Computed values

r2SCAN meta-GGA predicts that Rh2VMg [Fm-3m, #225] has a mean spins with what they induce (V) of 1.23 μB.